compound; symmetry; case; theory; remark; result
GaIn3S3Se3; R3; under biaxial strain of -3% in the (0001) plane, other dimensions fixed; PBEsol; -; lowest optical-branch frequency at the BZ center (negative for an imaginary mode) 45.59 cm⁻¹
chalcopyrite GaCuSe2; I-42d; under uniaxial strain of -1.6% in the [100] direction; PBEsol; -; lowest optical-branch frequency at the BZ center (negative for an imaginary mode) 62.96 cm⁻¹
IrWTa2; Fm-3m; -; PBEsol; -; "lowest optical-branch frequency at the BZ center (negative for an imaginary mode) 138.8 cm⁻¹; electron-phonon mass enhancement parameter λ 0.690; electron mean free path at room temperature 3.743 nm"
GaScIn2N4; Cm; +2% biaxial strain in the (100) plane; MACE-MPA-0 (machine-learned potential); -; lowest optical-branch frequency at the BZ center (negative for an imaginary mode) -25.36 cm⁻¹
Hf2BiNaO6; Imm2; under uniaxial strain of +2% in the [001] direction; r²SCAN; -; lowest optical-branch frequency at the BZ center (negative for an imaginary mode) 28.36 cm⁻¹
Nb5Ta2; I4/mmm; -; PET-OMAD-S (machine-learned potential); -; lowest optical-branch frequency at the BZ center (negative for an imaginary mode) 38.69 cm⁻¹
MoSi2-type AlCr2; -; under uniaxial strain of -1% in the [100] direction; PBEsol; -; lowest optical-branch frequency at the BZ center (negative for an imaginary mode) 218.3 cm⁻¹
Ca2Cs4Te3S; Cm; +3% shear deformation between [001] and [010]; PBEsol; -; "lowest optical-branch frequency at the BZ center (negative for an imaginary mode) 23.42 cm⁻¹; mean electronic dielectric constant ε_∞ 3.993; mean long-wavelength refractive index 1.998"
Ti2Ru3Bi2; R3m; -; r²SCAN; -; lowest optical-branch frequency at the BZ center (negative for an imaginary mode) 87.88 cm⁻¹
Sr5SeS3Te; Cm; -; PBEsol; -; "lowest optical-branch frequency at the BZ center (negative for an imaginary mode) 64.14 cm⁻¹; mean electronic dielectric constant ε_∞ 5.270; mean long-wavelength refractive index 2.296"
ZnHfN2; R-3m; -; LDA; -; lowest optical-branch frequency at the BZ center (negative for an imaginary mode) 82.84 cm⁻¹
Ga3InAu4Hf4; P-43m; external pressure of 1 GPa; HSE06; -; lowest optical-branch frequency at the BZ center (negative for an imaginary mode) 85.66 cm⁻¹
Cs2FCl; R-3m; -; PBEsol; -; "lowest optical-branch frequency at the BZ center (negative for an imaginary mode) 47.23 cm⁻¹; mean electronic dielectric constant ε_∞ 2.523; mean long-wavelength refractive index 1.589; signed birefringence (n_ε − n_ω) 0.018"
PbSrF6; R-3; cell parameters taken from SrSnF6; SG4; -; lowest optical-branch frequency at the BZ center (negative for an imaginary mode) 45.95 cm⁻¹
Ti3WRu2; P4/mmm; -; PBEsol; -; "lowest optical-branch frequency at the BZ center (negative for an imaginary mode) 101.4 cm⁻¹; basal-plane resistivity due to electron-phonon scattering at room temperature 8.993 micro-ohm cm; e-ph resistivity at room temperature (I ∥ c) 12.51 micro-ohm cm; electron-phonon mass enhancement parameter λ 0.327; electron mean free path at room temperature 10.69 nm"
PdV5; Cmmm; -; MEAM (force field); doubtful: it relaxed to a cell whose proportions differ from the given one's by over 8%; lowest optical-branch frequency at the BZ center (negative for an imaginary mode) 141.3 cm⁻¹
InLaS2; Pmma; -; MACE-MPA-0 (machine-learned potential); -; lowest optical-branch frequency at the BZ center (negative for an imaginary mode) -94.69 cm⁻¹
Al2GaN3; P-3m1; -; r²SCAN; -; "lowest optical-branch frequency at the BZ center (negative for an imaginary mode) 161.3 cm⁻¹; mean κ_lat (T = 300 K) 22.04 W m⁻¹ K⁻¹; lattice thermal conductivity parallel to c (300 K) 19.55 W m⁻¹ K⁻¹; average lattice thermal conductivity of the isotopically pure crystal at room temperature 22.18 W m⁻¹ K⁻¹"
CuAuY2; P4/mmm; -; PET-MAD-S 1.6 (machine-learned potential); -; lowest optical-branch frequency at the BZ center (negative for an imaginary mode) 38.96 cm⁻¹
MoTaGe2Si2; Amm2; -; r²SCAN; -; lowest optical-branch frequency at the BZ center (negative for an imaginary mode) 134.1 cm⁻¹
Co2CaO6; P-31m; -; PBEsol; -; lowest optical-branch frequency at the BZ center (negative for an imaginary mode) 178.2 cm⁻¹
CuBC4N4; P-43m; under uniaxial strain of -4.5% in the [001] direction; r²SCAN; -; "lowest optical-branch frequency at the BZ center (negative for an imaginary mode) 78.30 cm⁻¹; mean electronic dielectric constant ε_∞ 3.134; mean long-wavelength refractive index 1.770; signed birefringence (n_ε − n_ω) -0.048"
K3HCl2; P-3m1; -; PET-MAD-S 1.6+D3(BJ) (machine-learned potential); -; lowest optical-branch frequency at the BZ center (negative for an imaginary mode) 75.26 cm⁻¹
Al2Ga3BP6; P3m1; -; PBEsol; -; lowest optical-branch frequency at the BZ center (negative for an imaginary mode) 53.88 cm⁻¹